DFT results

Within PBEsol at r2SCAN's lattice, Cl on C's site next to interstitial N in 4H-SiC (P63mc) (4H polytype, charge 0, Cs symmetry) is found to have a mean separation of the defect's nitrogen atom from 2 neighbouring silicon atoms of 1.705 Å.
Within RPBE at r2SCAN's lattice, the N interstitial neighboring a substitutional Bi atom in diamond cubic elemental silicon (Fd-3m, no. 227) (charge state +2, Cs symmetry) is found to have an average distance between the defect N and its 2 neighbouring Si atoms in a supercell of 64 lattice sites sampled at a single k-point of 1.732 Å.